rhombohedral SrHf₃C₂N₂ (space group R-3m) was studied in r2SCAN, with independent particles, where its film extinction coefficient at 193 nm equals 1.35 and its thin-film refractive index (n) at λ = 193 nm equals 2.39.
orthorhombic CuSi₂O₅ (space group Pnma) (temperature: 300) was studied in HSE06, where its relative weight of the four-phonon channel in the scattering of phonons that carry heat, from HSE06-based Boltzmann transport at 300 K equals 27.8 % and its phonon MFP at 50% of cumulative κL at 300 K from the HSE06 Boltzmann transport equation equals 5.3 nm.